DFT results

Calculations on MoOCl4 adsorbed on Pt(111) (clean surface) (1.07 nm² of surface per supercell) with r2SCAN+rVV10 (remark: its electronic state is in doubt) yield a change in the cell's dipole moment on adsorption (positive if its positive end points outward) of -0.02 e Å, a change in work function on adsorption of 0.04 eV, a zero-point correction to the adsorption energy of 0.00 eV and a harmonic entropy of adsorption (250 °C, 1 bar) of -176 J/(mol K).
Calculations on an N atom (in C16H41HfN4; bonded to 2 C and Hf; N-C 1.45 to 1.46 Å, N-Hf 2.08 Å; one of 2 alike) of reacted Hf(NEt2)4 (turned into C16H41HfN4 (with H from the slab, on O)) on amorphous SiO₂ with 4.1 OH groups/nm² (coverage = 0.34/nm2) with r2SCAN+rVV10 (remark: one small patch, and a learned potential made the glass; the surface is metastable, as it has a lower form; other products may be lower) yield a height above the adsorbate-free surface's top heavy atom of 3.1 Å.